Simulation summary

unsupported (001) nanosheet comprising 6 cationic layers of m-HfO₂ (P21/c), 2x1 cell, bare film, Zr-doped at 1 Hf sites, cell area 53 Å², dopants at the surface cation sites by r²SCAN+rVV10 (remark: not checked against measurements) -> mean effective co-ordination number of zirconium 4.5, ⟨d_bond⟩ of Zr 2.048 Å, ⟨q_Bader⟩ of Zr 2.60 e, change in bond vectors far from the dopant atoms (mean) 0.00 Å